First-principles data

When Na₂HOBr (space group P2₁/m, No. 11) is calculated with PBEsol, the elastic Debye temperature θD is 264.6 K. We ran r2SCAN on CsMgBeCl₅ (space group P1, No. 1) and found that its elastic Debye temperature θD is 160.8 K.